Simulation summary

CsGdSe2 in R-3m by TASK -> largest atomic spin magnetic moment 6.773 Bohr magnetons